Simulation summary

- U4Te3O4 (No. 139): HSE (remark: doubtful) calculated band gap 0.00 eV